First-principles data

Compound & Space group & Functional & Remark & ω$_{max}$(Γ) [1/cm] \\
\hline
CrRh$_{2}$Ni$_{9}$ & P4/mmm & MACE-MPA-0 (machine-learned potential) & without LO-TO splitting & 237 \\